DFT results

| Formula | System | Method | Remark | Bader atomic charge q(Mo) in the electronic ground state [e] | Bader charge of Mo with the core hole (hole charge included) [e] |
|---|---|---|---|---|---|
| Mo(110)-(2×1) with 0.5 ML of O in threefold hollow sites | surface Mo atom (bonded to 2 O and 10 Mo, and to O and C of the adsorbate; 1.0 Å below the adsorbate-free surface's top heavy atom) beside intact adsorbed W(CO)6, coverage 0.89 × 10¹⁴ cm⁻² | r²SCAN on r²SCAN+rVV10 geometries | at best metastable, as a reacted form is lower | 0.83 | 0.37 |